Computed values

| Crystal | Symmetry | Functional | Remark | Formation energy from the elements [eV atom⁻¹] |
|---|---|---|---|---|
| LiMoOsIn | F-43m, no. 216 | mBEEF | - | -0.03 |
| K3CuAg2C6 | C2/m, no. 12 | PBEsol | doubtful: it relaxed to a cell whose proportions differ from the given one's by over 8% | 0.40 |
| Ta3Mo5 | C2, no. 5 | r2SCAN+SOC | - | -0.16 |
| Pt2CuAl | P4/mmm, no. 123 | LDA | - | -0.71 |
| MgGeAs2 | Pna21 | r2SCAN | - | -0.36 |
| ordered SnS0.25Se1.75 | P3m1, no. 156 | optB86b-vdW | doubtful: it includes the strain energy of another functional's geometry | -0.39 |
| Ta2NbCo6Ga3 | Immm, no. 71 | PBEsol | - | -0.37 |
| Ga6AlP3As4 | R3m | PBEsol | - | -0.36 |
| RbKNaP | F-43m, no. 216 | r2SCAN | - | -0.33 |
| MgSc2Ru | P4/mmm | r2SCAN | - | -0.45 |
| Sc3Ag2Zn3 | P-62m, no. 189 | r2SCAN+SOC | - | -0.23 |
| Heusler YCu2In | Fm-3m, no. 225 | PET-OMAD-S (machine-learned potential) | - | -0.35 |
| BiInF4 | C2/c, no. 15 | PET-MAD-S 1.6 (machine-learned potential) | - | -2.30 |
| Sr2AuN | R-3m, no. 166 | PBEsol | - | -0.62 |
| GaAl2N2P | P21 | LDA | - | -0.97 |
| CuZn2WAs4 | I-42m, no. 121 | MACE-MPA-0 (machine-learned potential) | - | 0.14 |
| KNaSrSn | F-43m, no. 216 | RPA@r2SCAN | - | -0.35 |
| CsRbLi2Cl4 | Amm2, no. 38 | PET-OMat-S (machine-learned potential) | - | -2.04 |
| Cu2CdSiTe3Se | Cm | HSE06 | doubtful: it includes the strain energy of another functional's geometry | -0.35 |
| Be2Cd2ZnHgS6 | Cm, no. 8 | r2SCAN | - | -0.77 |
| K3H2F | Immm | HSE06 | - | -1.08 |
| Pd3Ag2AuO6 | P2/m | HSE06 | - | -0.24 |
| CaPdGa2Ge | I4mm, no. 107 | LDA | - | -0.66 |
| MgAgZn2 | P4/mmm | LDA+SOC | - | -0.10 |
| InAl2As2Sb | Pm, no. 6 | SOGGA11 | - | -0.31 |
| W4Rh | I4/m, no. 87 | PBEsol | - | 0.15 |
| CaLu2Ru | P4/mmm | PET-OMat-S (machine-learned potential) | - | -0.27 |
| Ga5N2P2Sb | R3m, no. 160 | HSE06 | - | -0.08 |
| BaCaS2 | R-3m | PBEsol+D3 | - | -2.36 |
| Ti3TaIn2 | P4/mmm | SCAN+rVV10 | - | -0.26 |
| Cs2AuF | R-3m, no. 166 | HSE06 | - | -1.43 |
| Zn3AgCu2 | P4/mmm, no. 123 | r2SCAN | - | -0.08 |